Calculated properties

compound, symmetry, case, functional, remark, energy of substitution [eV]
CuMg5O6, C2/m, "Au substituting for Cu, 1 in 4", HSE06, doubtful: it includes the strain energy of another functional's geometry, 3.44
PtIrSi4, Fddd, "Sb substituting for Si, 1 in 16", r2SCAN, -, 1.40
SnGeSi10, Pmm2, "Co substituting for Si (site 7 of 10), 1 in 20", PBEsol, -, 1.37
ZnSnBi2, I-42d, "Sc substituting for Sn, 1 in 8", HSE06, doubtful: it includes the strain energy of another functional's geometry, -0.16
Ga4Nb2Ti, I4/mmm, "Hf substituting for Ti, 1 in 4", HSE06, -, -0.67
LaPd4Al, Cmmm, "Hf substituting for La, 1 in 6", r2SCAN, -, 2.03
chalcopyrite MgSiAs2, I-42d, "Se substituting for Si, 1 in 8", PBEsol, -, 1.91
CoMnGe, P6_3/mmc, "Bi substituting for Co, 1 in 12", r2SCAN, doubtful, 2.88
TaRh7, Fm-3m, "Ir substituting for Rh (next to 12 Rh), 1 in 28", PBEsol, -, -0.14
Pt6Mg5Ca, Cmmm, "Cd substituting for Mg (site 2 of 3), 1 in 15", r²SCAN+rVV10, doubtful: it includes the strain energy of another functional's geometry, 0.70
AlFe4W, F-43m, "Zn substituting for Al, 1 in 4", r2SCAN, -, 0.94
Cu4Zn4Al, I4/mmm, "Hg substituting for Zn, 1 in 12", SCAN+rVV10, doubtful: it includes the strain energy of another functional's geometry, 0.85
BiSb3Te3, C2/m, "Se substituting for Te (next to 3 Sb), 1 in 18", HSE06+D3(BJ), -, -0.10
HgIn4Te3, P2/c, "Bi substituting for Te (site 2 of 3), 1 in 12", r²SCAN+SOC, doubtful: it includes the strain energy of another functional's geometry, 0.87
AlWTi2, P4/mmm, "Zn substituting for Al, 1 in 8", PBEsol, -, 0.55
cubic strontium titanate, -, "Br substituting for O, 1 in 24", r2SCAN, -, 6.12
Cu2AgPS4, Pmn2_1, "Ni substituting for Ag, 1 in 4", PBEsol, -, 0.24
pyrite platinum pernitride, -, "Be substituting for Pt, 1 in 8", SCAN+rVV10, doubtful: it includes the strain energy of another functional's geometry, 0.82
Ir2TaZr, P4/mmm, "Ru substituting for Ir, 1 in 16", r²SCAN+rVV10, -, 0.49
η-Cu2Ti4O, -, "Ge substituting for Cu, 1 in 8", HSE06, doubtful: it includes the strain energy of another functional's geometry, -0.91
Sn2LaMg, I-42m, "Zn substituting for Mg, 1 in 8", BLYP, doubtful: it includes the strain energy of another functional's geometry, 0.50
SnHfS4, P3m1, "La substituting for Hf (site 1 of 2), 1 in 6", rVV10, -, 0.48
thortveitite-type indium disilicate, -, "Zr substituting for In, 1 in 8", r²SCAN+D3(BJ), -, -3.23
chalcopyrite CuAlSe2, I-42d, "Sn substituting for Cu, 1 in 10", PBEsol+D3(BJ), doubtful: it includes the strain energy of another functional's geometry, 2.00
Zr10Si7, P-31m, "Sn substituting for Si (6-fold site), 1 in 21", PBEsol, -, 1.88
fluorite-type PtAl2, Fm-3m, "Ti substituting for Pt, 1 in 8", PBEsol, -, 4.68
CaPb4S5, I4/m, "Sb substituting for Pb, 1 in 12", PBEsol, -, 1.43
FeAl3Si2, Pbcn, "Ge substituting for Al (10-fold site), 1 in 12", r²SCAN+rVV10, doubtful: it includes the strain energy of another functional's geometry, 0.76
Ga6Ni2Co, P-3m1, "Li substituting for Ni, 1 in 8", PET-OMat-S (machine-learned potential), -, 0.81
Nb2HfC2, C2/m, "Y substituting for Hf, 1 in 7", HSE06, -, 1.09
AlRuTi4N2, P-6m2, "Sb substituting for Ru, 1 in 4", r²SCAN+SOC, doubtful: it includes the strain energy of another functional's geometry, -0.27
Ti3Pd, Pm-3n, "Au substituting for Pd, 1 in 8", PBEsol, -, -0.16